Computed values

O vacancy with 2 added H atoms near the monoclinic HfO2(001)/amorphous SiO2 interface, a-SiO2 side of interface 1, d = 2.0 Å; DFT (r2SCAN) (remark: one site in one model; not checked against measurements); binding energy (positive if bound) relative to 2 separate atoms of interstitial H 3.2 Å into the amorphous SiO2 (Fermi level at mid-gap of monoclinic HfO2) -1.00 eV